HSE06 run on Sb6STe8, neutral Sb vacancy (site 3 of 3) in a sheet, 30-atom cell, from the pure elements (remark: doubtful: it includes the strain energy of another functional's geometry) finished: defect formation energy = 1.94 eV
HSE06 run on Y4AuAl3 in P4/mmm, (110) surface, 10.1 Å film finished: work function = 3.43 eV
r2SCAN run on ScAu4Zn2Al in R-3m, V_Sc⁰, 32-atom cell, from the pure elements finished: defect formation energy = 2.63 eV
HSE06 run on Zn3Se2Te in P3m1, neutral H interstitial, 48-atom cell, from the pure elements (remark: doubtful: it includes the strain energy of another functional's geometry) finished: defect formation energy = 2.46 eV
PBEsol run on Tl2RuCl2Br4 in C2/m finished: volume = 27.0 Å³ per atom
PET-OMAD-S (machine-learned potential) run on ordered Rb0.5Li0.5Br(100) surface in Immm, 4.3 Å film finished: surface energy = 0.16 J/m²
r2SCAN run on Sc3Zn7Ga2(100) surface in C2/m, 12.7 Å film finished: work function = 3.85 eV
BEEF-vdW run on Mo2Ga2C in P63/mmc finished: density of states within about 0.4 eV of the Fermi level = 0.438 states/eV per atom
PBEsol run on Ag2SnSi3As6 in P1 finished: density = 5.171 g/cm³, mean distance to the nearest neighbour = 2.401 Å, lattice constant a = 6.972 Å, lattice constant b = 6.983 Å, lattice constant c = 6.999 Å, mean distance from Sn to its 4 nearest neighbours = 2.627 Å
PBEsol run on SrPdGa in P-62m finished: energy of formation = -0.60 eV per atom
LDA run on Ca2Cu3ZnGe4 in P-4m2, V_Ca⁰, 30-atom cell finished: density of states within about 0.4 eV of the Fermi level = 0.360 states/eV per atom
r2SCAN+SOC run on Nb2MoZn in P4/mmm (remark: doubtful: it includes the strain energy of another functional's geometry) finished: energy of formation = -0.09 eV per atom